Computed values

Ag2Rb2SiGeO6 (space group C2) was studied in PBEsol, where its mean first-shell distance at the Rb site equals 2.856 Å.
Rb4Sb3Br3 (space group Cm) was studied in PBEsol, where its mean first-shell distance at the Rb site equals 3.272 Å.